DFT results

GaAs(110) surface without adsorbates, reaction InCl(g) → InCl* (adsorption of a growth species), 1.35 nm² supercell / rev-vdW-DF2//r²SCAN+rVV10 (remark: not checked against measurements) / adsorption energy (negative if bound) -1.30 eV
clean (110)-oriented AlAs surface, reaction GaCl(g) → GaCl* (adsorption of a growth species), cell area 1.36 nm² / rev-vdW-DF2//r²SCAN+rVV10 (remark: not checked against measurements) / adsorption energy (negative if bound) -1.55 eV
P adatom on the Sc-terminated ScSi(010) surface, axes c < a < b, 1.7×10¹⁴ P atoms/cm², most stable site / BEEF-vdW on rescaled rev-vdW-DF2 geometries (remark: the same calculation in rev-vdW-DF2 missed its lab check on pure metals) / adsorption energy (P taken from gaseous PH3 minus 3/2 H2, negative if exothermic) -1.87 eV
F adatom on the Al-terminated NiAl(100) surface, F areal density 1.5 nm⁻², minimum-energy site / BEEF-vdW on rescaled rev-vdW-DF2 geometries (remark: the same calculation in rev-vdW-DF2 missed its lab check on pure metals; the clean slab may be magnetic) / adsorption energy (F taken from gaseous HF minus ½ H2, negative if exothermic) -2.29 eV
clean InN(000-1)-2×2 with In adatoms, reaction GaH(g) → GaH* (adsorption of a growth species), 1.30 nm² cell / rev-vdW-DF2//r²SCAN+rVV10 (remark: not checked against measurements; a bond of the slab itself opens) / adsorption energy (negative if bound) -3.67 eV
atomic C on the Ti(0001) surface, 1.9 C atoms/nm², most stable site / r²SCAN+rVV10 on rescaled rev-vdW-DF2 geometries (remark: the same calculation in rev-vdW-DF2 missed its lab check on pure metals; magnetic, but relaxed without spin) / adsorption energy (C taken from gaseous CH4 minus 2 H2, negative if exothermic) 0.33 eV
single N2 molecule + free-standing monolayer 1H-MoS2 with two V_S, one per face, at minimum separation / HSE06-D3(BJ) on r²SCAN+rVV10 geometries (remark: r2SCAN+rVV10 missed its lab check on the few such cases measured; the molecule can also react with the sheet) / adsorption energy (in its physisorption well, negative if bound) -0.202 eV
bare InP(111)A-(2×2), reaction GaCH3(g) → GaCH3* (adsorption of a growth species), 1.80 nm² supercell / r²SCAN+rVV10 (remark: not checked against measurements) / adsorption energy (negative if bound) -2.30 eV
O adsorbed on Si/Ti-terminated TiSi(210), axes b < c < a, 1.0 O atoms/nm², most stable site / BEEF-vdW on rescaled rev-vdW-DF2 geometries (remark: the same calculation in rev-vdW-DF2 missed its lab check on pure metals) / adsorption energy (O taken from gaseous H2O minus H2, negative if exothermic) -1.50 eV